DFT results

Al₃NiMn₂ (110) [P4/mmm], film 3.9 angstroms in thickness by r2SCAN meta-GGA => work function Φ 4.52 eV
AgNi₂Zr₂ (100) [P4/mbm], film 10.5 angstroms in thickness by DFT-LDA => work function Φ 3.89 eV
Zn₂Ni₆Ge, thin (10-10)-oriented layer, film thickness ~12 Å, plane indexed on the ordered lattice, Pt replacing the outermost Ni atoms by DFT (PBEsol) => work function Φ 5.15 eV
Pt₄Mo (100) [I4/m], film 12.4 angstroms in thickness by GAM => work function Φ 5.03 eV
Ni₃Co (10-10) [R-3m], film 6.4 angstroms in thickness by r2SCAN meta-GGA => work function Φ 4.62 eV
Al₂ZnAu₂La (11-20) [P-3m1], film 8.8 angstroms in thickness by WC => work function Φ 3.66 eV
LaMg₈, thin (110)-oriented layer, t_film ≈ 14 Å, surface ∥ parent {100}_cubic, outermost Mg → Cd by WC => work function Φ 3.50 eV
NbGeTe4, neutral Te vacancy (next to 2 Nb and 3 Te) in a sheet, 36-atom cell by HISS (remark: doubtful: the cells may differ in a second way, such as a distortion that only some of them made, so their differences needn't come from the stated change) => work function Φ 4.20 eV
ZnPd₂Ta, thin (110)-oriented layer, approx. thickness 8 Å, Rh instead of the outermost Pd by r2SCAN meta-GGA => work function Φ 4.65 eV
Sn₂O₃, phosphorus replacing tin (P_Sn) (6-fold site) in a sheet, 1/12 substitution by r2SCAN meta-GGA (remark: doubtful) => work function Φ 3.35 eV
Ba3CaMg [Cmcm], (001) surface, 9.3 Å film by r2SCAN meta-GGA => work function Φ 2.49 eV
CaCu4Zn2, (101) film, about 8 Å thick (on the ordered crystal's own axes), with Mn for the outermost Cu by DFT (PBEsol) => work function Φ 4.16 eV